Q: What does r2SCAN+rVV10 give for Re3Se4F (space group P-1)?
A: The shear modulus is 26 GPa and the Young's modulus is 64 GPa.

Task: estimate the DFT (r2SCAN) result for Rh3Sn (space group Pmmn).
Answer: shear modulus 70 GPa and Young's modulus 189 GPa

Q: What does r2SCAN+U give for tetragonal Mg2CoO4 (space group P4122, no. 91)?
A: The shear modulus is 75 GPa and the Young's modulus is 197 GPa.

Q: What does r2SCAN+U give for monoclinic MgMn6O12 (space group Cc, no. 9)?
A: The shear modulus is 80 GPa and the Young's modulus is 199 GPa.